formula, case, functional, remark, log10 of the reverse reaction rate per site in s⁻¹ at unit coverages and 300 °C, log10 of the probability of reaction per surface impingement from the gas at 300 °C
SiCl2* → SiCl* + Cl* on Mo(110) already carrying 14.3 × 10¹⁴ Si adatoms/cm², simulation cell of 1.12 nm² in the surface plane, harmonic transition-state theory on RPBE//rev-vdW-DF2, -, 6.1, -0.5
elementary step SiHI3* + * → SiI3* + H* on NbSi2(10-12) with Si termination, -, harmonic transition-state theory on rev-vdW-DF2, "this method missed its lab check on barriers; the path may rise further; only an estimate, as no saddle converged", 6.6, 0.0